Calculated properties

Formula	Symmetry	System	Functional	Remark	Initial-state contribution to the B 1s core-level shift relative to substitutional B on the C site in charge state -1 [eV]
C	Fd-3m	B_C-Be_C pair, charge -1, atom: B with 3 C at 1.53 Å and 1 Be at 2.02 Å, part of the defect	r2SCAN ΔSCF	such values missed their lab check, which had only other elements; one k-point can split like atoms by about 0.3 eV	2.06